First-principles data

[HSE06] Zn₀.₇₅₆Mg₀.₂₄₄Se in F4̄3m, random solid solution: calculated band gap = 2.7 eV